GAM gives a neutral oxygen vacancy (next to 2 Hf and 1 Ir) in Hf₂WIrO₈ (hafnium tungsten iridium oxide) (space group Cmmm, #65) (24-atom cell) a net spin moment of the cell of 0.096 μB and a largest spin moment on one atom of 0.049 μB.

PET-MAD-S 1.6 (machine-learned potential) predicts that Cs₂MgPbAsP (space group Pmm2, #25) has an energy of mixing from Cs2MgPbP2 and Cs2MgPbAs2 in the P-4m2 structure of -3.545 meV/atom.